Q: What does HSE06 ΔSCF on r²SCAN+rVV10 geometries give for a C atom (in a molecule with no bond to the surface; bonded to 3 H and C; one of 3 alike) of intact adsorbed (3-aminopropyl)triethoxysilane on silanol-terminated SiO2 (α-cristobalite, (101) face) with 4.9 single ≡Si–OH sites per nm² (coverage 0.61 per nm²) (remark: its lab check passed, but had no case like this)?
A: The C 1s BE (vs. E_vac of the adsorbate-free surface, one-point calibration to experiment) is 290.22 eV.